- SnSeTe [Pnma]: HSEsol mean density of states in a window of roughly ±0.4 eV centred on E<sub>F</sub> 0.179 states/eV per atom
- ordered Sr<sub>0.5</sub>Ca<sub>0.5</sub>CuAs [P-3m1], neutral Cu vacancy, cell size N<sub>atoms</sub> = 24: DFT (PBEsol) mean density of states in a window of roughly ±0.4 eV centred on E<sub>F</sub> 0.156 states/eV per atom
- Pd7SiAl8 [Fd-3m], far pair: r2SCAN meta-GGA mean density of states in a window of roughly ±0.4 eV centred on E<sub>F</sub> 0.254 states/eV per atom
- Ta2NbFe8Ga [P3m1], neutral Ta vacancy (next to 12 Fe, 3 Ga and 1 Nb), 36-atom cell: DFT (PBEsol) (remark: doubtful) mean density of states in a window of roughly ±0.4 eV centred on E<sub>F</sub> 1.187 states/eV per atom, spin polarization ratio near the Fermi energy -2.96 %, maximum spin magnetic moment on a single atom 1.275 Bohr magnetons
- CrRu<sub>2</sub>Pt<sub>3</sub> [Amm2]: BLYP mean density of states in a window of roughly ±0.4 eV centred on E<sub>F</sub> 1.108 states/eV per atom
- MoNi<sub>2</sub>Si<sub>3</sub> [Pmc2<sub>1</sub>], neutral Ni-on-Si antisite defect (9-fold site), cell size N<sub>atoms</sub> = 24: vdW-DF-cx mean density of states in a window of roughly ±0.4 eV centred on E<sub>F</sub> 0.502 states/eV per atom
- L12 AuCu<sub>3</sub>, Co substituting for Cu, site fraction 1/24: HISS mean density of states in a window of roughly ±0.4 eV centred on E<sub>F</sub> 0.215 states/eV per atom, spin polarization ratio near the Fermi energy -1.96 %, net spin magnetic moment per cell 1.974 Bohr magnetons, maximum spin magnetic moment on a single atom 2.001 Bohr magnetons
- Mo<sub>2</sub>C [P-31m], Nb substituting for Mo, site fraction 1/18: HSE06 hybrid DFT mean density of states in a window of roughly ±0.4 eV centred on E<sub>F</sub> 0.477 states/eV per atom
- hexagonal TaB<sub>2</sub>, Cd substituting for Ta, site fraction 1/24: r2SCAN meta-GGA mean density of states in a window of roughly ±0.4 eV centred on E<sub>F</sub> 0.296 states/eV per atom
- Fe<sub>3</sub>CoP<sub>4</sub> [Pm], neutral P vacancy (site 4 of 4), cell size N<sub>atoms</sub> = 32: r2SCAN meta-GGA mean density of states in a window of roughly ±0.4 eV centred on E<sub>F</sub> 0.427 states/eV per atom, spin polarization ratio near the Fermi energy -35.61 %, net spin magnetic moment per cell 7.987 Bohr magnetons, maximum spin magnetic moment on a single atom 1.569 Bohr magnetons
- CrCo<sub>2</sub>Zn<sub>2</sub> [I4/mmm]: BEEF-vdW mean density of states in a window of roughly ±0.4 eV centred on E<sub>F</sub> 0.822 states/eV per atom
- Zr<sub>3</sub>C<sub>2</sub>Sn MAX phase, Sc substituting for Zr (3-fold site), site fraction 1/18: r2SCAN+SOC mean density of states in a window of roughly ±0.4 eV centred on E<sub>F</sub> 0.247 states/eV per atom
- Ti2Co3Ir2Pt [C2/m]: LDA (VWN) mean density of states in a window of roughly ±0.4 eV centred on E<sub>F</sub> 1.082 states/eV per atom
- MgRh<sub>2</sub>PdB [P2/m], Cu substituting for Pd, site fraction 1/6: HSE06 hybrid DFT mean density of states in a window of roughly ±0.4 eV centred on E<sub>F</sub> 0.537 states/eV per atom
- Hf4C3S [R-3m]: HSE06 hybrid DFT mean density of states in a window of roughly ±0.4 eV centred on E<sub>F</sub> 0.271 states/eV per atom
- TiRu<sub>5</sub>Si<sub>4</sub> [P4/mmm]: r2SCAN meta-GGA mean density of states in a window of roughly ±0.4 eV centred on E<sub>F</sub> 0.230 states/eV per atom